Computed values

| compound | system | functional | remark | result |
|---|---|---|---|---|
| Mg-doped monoclinic Hf0.5Zr0.5O2 (P21/c) with Mg on 6.25% of cation sites and charge-compensating vacancies on 3.12% of O sites | fully relaxed, single Hf15Zr15Mg2O62 SQS | r²SCAN+rVV10 | - | average Z*_Born(Mg) 2.25 e; average Z*_Born(Hf) 5.10 e; average Z*_Born(Zr) 5.18 e; average Z*_Born(O) -2.56 e |
| monoclinic (P21/c) Hf0.5Zr0.5O2 with Mg on 3.12% of the cation sites and compensating vacancies on 1.56% of the O sites | clamped to the polar phase's (111) plane at -1% biaxial strain, in its own lowest orientation, one quasi-random Zr16Hf15MgO63 cell | r²SCAN+rVV10 | the monoclinic phase is strongly distorted | average Z*_Born(Mg) 2.27 e; average Z*_Born(Hf) 5.19 e; average Z*_Born(Zr) 5.27 e; average Z*_Born(O) -2.61 e |
| Mg-doped monoclinic Hf0.5Zr0.5O2 (P21/c) with Mg on 6.25% of cation sites and charge-compensating vacancies on 3.12% of O sites | epitaxially strained to the (111) plane of the polar phase at +2% biaxial strain, in its own lowest-energy orientation, single Hf15Zr15Mg2O62 SQS | r²SCAN+rVV10 | - | average Z*_Born(Mg) 2.28 e; average Z*_Born(Hf) 5.13 e; average Z*_Born(Zr) 5.21 e; average Z*_Born(O) -2.58 e |
| Mg-doped monoclinic Hf0.5Zr0.5O2 (P21/c) with Mg on 3.12% of cation sites and charge-compensating vacancies on 1.56% of O sites | fully relaxed, single Zr16Hf15MgO63 SQS | r²SCAN+rVV10 | - | average Z*_Born(Mg) 2.26 e; average Z*_Born(Hf) 5.14 e; average Z*_Born(Zr) 5.23 e; average Z*_Born(O) -2.59 e |
| magnesium-doped HfO2 in the polar Pca2_1 phase, Mg on 3.12% of cation sites with compensating V_O on 1.56% of O sites | (001) thin film under -2% biaxial strain, one quasirandom Hf31MgO63 supercell | r²SCAN+rVV10 | - | average Z*_Born(Mg) 2.25 e; average Z*_Born(Hf) 5.17 e; average Z*_Born(O) -2.58 e |
| wurtzite ZnO doped with 66.7% Mg on the cation sites | (0001) thin film under 0% biaxial strain, one quasirandom Mg32Zn16O48 supercell | r²SCAN+rVV10 | - | average Born effective charge of Mg perpendicular to the c axis 1.85 e; mean Z*_∥(Mg), parallel to c 1.93 e; average Born effective charge of Zn perpendicular to the c axis 1.95 e; mean Z*_∥(Zn), parallel to c 1.99 e; average Born effective charge of O perpendicular to the c axis -1.88 e; mean Z*_∥(O), parallel to c -1.95 e |
| wurtzite-type Al0.75Sc0.25N with magnesium substituted on 4.17% and silicon on 4.17% of the cation sites | fully relaxed, single Al32Sc12Si2Mg2N48 SQS | r²SCAN+rVV10 | - | average Born effective charge of Mg perpendicular to the c axis 1.86 e; mean Z*_∥(Mg), parallel to c 1.95 e; average Born effective charge of N perpendicular to the c axis -2.70 e; mean Z*_∥(N), parallel to c -2.86 e |
| Mg-doped monoclinic HfO2 (P21/c) with Mg on 9.38% of cation sites and charge-compensating vacancies on 4.69% of O sites | fully relaxed, single Hf29Mg3O61 SQS | r²SCAN+rVV10 | - | average Z*_Born(Mg) 2.23 e; average Z*_Born(Hf) 5.01 e; average Z*_Born(O) -2.49 e |
| Mg-doped tetragonal (P42/nmc) ZrO2 with Mg on 3.12% of cation sites and compensating vacancies on 1.56% of O sites | epitaxially strained to the (001) plane of the polar phase at -1% biaxial strain, in its own lowest-energy orientation, single Zr31MgO63 SQS | r²SCAN+rVV10 | - | average Z*_Born(Mg) 2.32 e; average Z*_Born(Zr) 5.41 e; average Z*_Born(O) -2.70 e |